Formula & System & Theory & Remark & Result \\
\hline
F-adsorbed NiSi(010) (7.1 atoms/nm² on the bare surface, Pnma setting with b shortest) & reaction HF(g) → F(surface) + 1/2 H2(g), surface unit cell of 1.13 nm² & RPBE//r²SCAN+rVV10 & not checked against measurements; a rebuilt layer, which a real surface needn't reach; the starting surface has a lower form & integral reaction energy at this coverage, averaged from zero coverage -1.12 eV \\
initially bare a-HfO$_2$ after replacement of 2.5 O/nm² with Cl (2 Cl per O replaced) & reaction O(surface) + 2 HCl(g) → 2 Cl(surface) + H2O(g), surface unit cell of 1.20 nm² & rev-vdW-DF2//r²SCAN+rVV10 & not checked against measurements; a rebuilt layer, which a real surface needn't reach; one patch of a glass that a learned potential made & integral reaction energy at this coverage, averaged from zero coverage -1.81 eV; average reaction energy from 0.8 per nm² to this coverage -1.47 eV \\